Calculated properties

[ωB97X-D3(BJ)] gaseous AsO2⁻, singlet, anion of: arsenic dioxide: zero-point energy = 0.138 eV
[ωB97X-D3(BJ)] gaseous GaBr2I⁻, doublet, anion of: dibromoiodogallium: zero-point energy = 0.057 eV
[ωB97X-D3(BJ)] gaseous HfCl(NH2)3, name: triamidochlorohafnium: zero-point energy = 2.050 eV
[ωB97X-D3(BJ)] gaseous ZnMe2(NCMe)⁺, doublet, cation of: (acetonitrile)dimethylzinc: zero-point energy = 3.169 eV
[ωB97X-D3(BJ)] gaseous MoSCl2⁺, doublet, cation of: dichlorosulfidomolybdenum: zero-point energy = 0.127 eV
[ωB97X-D3(BJ)] gaseous MoClBr2, name: dibromochloromolybdenum: zero-point energy = 0.079 eV
[ωB97X-D3(BJ)] gaseous TaHCl2⁻, quartet, anion of: dichlorohydridotantalum (remark: a ground state's spin is unsure): zero-point energy = 0.178 eV
[ωB97X-D3(BJ)] gaseous GaH(NH3), name: amminehydridogallium: zero-point energy = 1.144 eV, lowest harmonic wavenumber ν̃_min = 128 cm-1, maximum harmonic vibrational wavenumber = 3638 cm-1
[ωB97X-D3(BJ)] gaseous GeMe(NH2)3⁺, doublet, cation of: triamino(methyl)germane: zero-point energy = 3.079 eV
[ωB97X-D3(BJ)] gaseous AlEt3⁺, doublet, cation of: triethylaluminium: zero-point energy = 5.258 eV
[ωB97X-D3(BJ)] gaseous ZnCl(dmae)⁺, doublet, rearranged, cation of: chloro(2-dimethylaminoethoxo)zinc: zero-point energy = 3.942 eV
[ωB97X-D3(BJ)] gaseous SnMe2(CF3)⁻, singlet, anion of: dimethyl(trifluoromethyl)tin: zero-point energy = 2.265 eV